Simulation summary

| crystal | space group | method | volume per atom [Å³ per atom] |
|---|---|---|---|
| Ru3Cu4Al3 | Pm | DFT (PBEsol) | 12.8 |